L12 Fe3Ga by AM05+SOC => net magnetic moment 1.75 μB/atom
Hf2MoCo6Al3 (space group P4/mmm), +2.4% biaxial strain in the (001) plane by GGA-PBEsol => net magnetic moment 0.34 μB/atom
Zn2V2Se3S3 (space group Pm) by HSE => net magnetic moment 0.21 μB/atom
rhombohedral CrZnO2 (space group R-3m, rhombohedral) by r²SCAN => net magnetic moment 0.64 μB/atom
rhombohedral Fe2CoMn3Ni2 (space group R3m, rhombohedral) by r²SCAN => net magnetic moment 2.50 μB/atom
hexagonal ScFeSb (space group P63mc, hexagonal) by AM05+SOC => net magnetic moment 0.46 μB/atom
monoclinic LiFeBr2I2 (space group C2, monoclinic), +0.75% equibiaxial strain in (001) by rSCAN => net magnetic moment 0.00 μB/atom
monoclinic CrPd2O6 (space group C2/m, monoclinic), (001)-layered antiferromagnetic order by rev-vdW-DF2 => net magnetic moment 0.00 μB/atom
rhombohedral Mn4GaPb3 (space group R3, rhombohedral) by mBEEF => net magnetic moment 1.98 μB/atom
IrMn7 (space group Fm-3m) by WC => net magnetic moment 0.00 μB/atom
trigonal Ti3Cr3CN5 (space group P3m1, trigonal) by TASK => net magnetic moment 0.72 μB/atom
monoclinic Cr3Au7 (space group C2/m, monoclinic) by HISS (remark: not the ground state) => net magnetic moment 1.38 μB/atom